Computed values

* C in Fd-3m, S on C's site next to a vacancy of C, charge -1, spin 1/2, about D3d symmetry, nucleus: C with 4 C at 1.53 to 1.55 Å, 4.08 Å from the atom with the most spin, mean of 12 alike: PBEsol on HSE06 geometries isotropic ¹³C hyperfine coupling a 4.72 MHz, axial ¹³C hyperfine coupling b (A∥ = a + 2b) 0.40 MHz, net spin on the atom (in its Voronoi cell) 0.003 electrons
* 4H-SiC, Ti–Si defect pair ($\mathrm{Ti_{Si}}$–$\mathrm{Si_{C}}$), 4H polytype, charge -1, spin 1/2, on the quasi-cubic site of C and the quasi-cubic site of Si, about Cs symmetry, nucleus: C with 4 Si at 1.92 to 1.97 Å and 1 Ti at 2.36 Å, 2.36 Å from the atom with the most spin: DD-PBE0 on HSE06 geometries isotropic ¹³C hyperfine coupling a -5.54 MHz, axial ¹³C hyperfine coupling b (A∥ = a + 2b) 2.82 MHz, net spin on the atom (in its Voronoi cell) 0.039 electrons